Computed values

DFT (PBE) gives a carbon substitutional (C(Co)) in fcc cobalt (sublattice concentration 1/27) an energy of substitution of 2.07 eV. PBE+D3(BJ) predicts that monoclinic hafnium vanadium selenide HfVSe₄ [P2/m] has a cell length a of 5.923 Å, a cell length b of 3.537 Å, a length of lattice vector c of 6.144 Å, a calculated density of 7.036 g/cm3, a mean NN distance of 2.552 Å and a β angle of the conventional unit cell of 90.11 °.